Simulation summary

* HfSn(PO4)2 (C2/m): r2SCAN meta-GGA gap slope with pressure 102 meV/GPa, computed gap slope with log volume -5.58 eV, computed least direct gap slope with log volume -6.16 eV, hydrostatic bulk modulus 54.7 GPa
* Sn3GeO8 (Immm): r2SCAN meta-GGA gap slope with pressure 50.5 meV/GPa, computed gap slope with log volume -10.5 eV, computed least direct gap slope with log volume -10.5 eV, hydrostatic bulk modulus 208 GPa
* CsOsO3N (Pnma): r2SCAN meta-GGA gap slope with pressure -56.2 meV/GPa, computed gap slope with log volume 0.99 eV, computed least direct gap slope with log volume 0.76 eV, hydrostatic bulk modulus 17.7 GPa
* BiSeBr (Pnma): r2SCAN+rVV10 gap slope with pressure -77.2 meV/GPa, computed gap slope with log volume 1.61 eV, computed least direct gap slope with log volume -0.14 eV, hydrostatic bulk modulus 20.8 GPa